First-principles data

Within rVV10, Br substituting for Te (site 2 of 2) in Pt3SSe3Te2 (Cm) (1 in 12) is found to have a mean density of states in a window of roughly ±0.4 eV centred on E_F of 0.346 states/eV per atom.

Within PBEsol, tetragonal MoCoGa (No. 107) is found to have a lowest q = 0 optical phonon frequency ν_opt (minus sign if imaginary) of 171.6 1/cm.

A neutral Pt vacancy (5-fold site) in La2Pt3AgSn4 (P-4m2) (30-atom cell) was studied in r2SCAN, where its mean density of states in a window of roughly ±0.4 eV centred on E_F equals 0.451 states/eV per atom.

Within rev-vdW-DF2, lithium on the magnesium site (site 5 of 5) in hexagonal Mg15Y (No. 187) (1 of 30 replaced) is found to have a mean density of states in a window of roughly ±0.4 eV centred on E_F of 0.448 states/eV per atom.

Neutral antisite platinum on the magnesium sublattice (site 3 of 3) in orthorhombic Mg5MnPt6 (No. 71) (supercell size: 24 atoms) was studied in r2SCAN+rVV10, where its mean density of states in a window of roughly ±0.4 eV centred on E_F equals 0.283 states/eV per atom, its DOS spin polarization near E_F equals 2.17 %, its net magnetic moment of the simulation cell (spin only) equals 9.29 Bohr magnetons and its largest local spin magnetic moment μ_spin equals 4.184 Bohr magnetons.

monoclinic InGa2Al2B3P8 (No. 3) was studied in PBEsol, where its hole eff. mass (directional harmonic avg.) equals 0.262 mₑ and its enthalpy of mixing ΔH_mix from the P222 end members Ga3Al2B3P8 and In3Al2B3P8 equals 3.870 meV atom⁻¹.

Within HLE16, magnesium on the sodium site (site 2 of 2) in rhombohedral Na2CaSnBr6 (No. 146) (1 of 6 replaced) is found to have a net magnetic moment of the simulation cell (spin only) of 1 Bohr magnetons and a largest local spin magnetic moment μ_spin of 0.470 Bohr magnetons.

Magnesium on the zinc site in hexagonal NbIrZn (No. 189) (1 of 9 replaced) was studied in r2SCAN, where its mean density of states in a window of roughly ±0.4 eV centred on E_F equals 0.692 states/eV per atom.

The (11-20) surface of Pb4SnS2Se3 (R-3m) (4.2 Å film) was studied in SevenNet-0 (machine-learned potential), where its E_surf equals 0.14 J m⁻².

Mercury on the gold site (site 2 of 3) in orthorhombic Au5Cu6Zn (No. 71) (1 of 15 replaced) was studied in r2SCAN, where its lattice parameter along the a axis equals 3.950 angstrom, its unit cell dimension b equals 7.288 angstrom, its length of lattice vector c equals 11.96 angstrom, its average bond length at the dopant site (12 nearest neighbors) equals 2.774 angstrom and its atomic volume change ΔΩ/Ω_0 equals 0.656 %.

Within MACE-MPA-0 (machine-learned potential), monoclinic ZrTiTa3Si4 (No. 4) is found to have a bulk modulus B of 191 GPa.

scheelite-type uranium orthosilicate was studied in MACE-MPA-0 (machine-learned potential), where its Voigt–Reuss–Hill shear modulus equals 66.29 GPa, its Hill Young's modulus E_H equals 179.2 GPa, its C11 equals 301.1 GPa, its C12 equals 168.1 GPa, its C13 equals 152.3 GPa and its C33 equals 265.1 GPa.

The (001) surface of Hf2Ta2C3 (C2/m) (10.6 Å film) was studied in PET-OMAD-S (machine-learned potential), where its E_surf equals 2.36 J m⁻².

Within HSE06, neutral antisite yttrium on the scandium sublattice (site 3 of 4) in rhombohedral YSc2GaN4 (No. 160) (48-atom host supercell, chemical potentials taken from the elemental phases) is found to have an E_form of 0.64 eV.

Within HSE03, the (001) surface of FeCo4Ni7 (P-1) (18.0 Å film) is found to have a calculated band gap of 0.00 eV.

The (010) facet of orthorhombic Rb2LiVS4 (No. 70) (16.3 Å thick film) was studied in r2SCAN, where its IP equals 5.29 eV.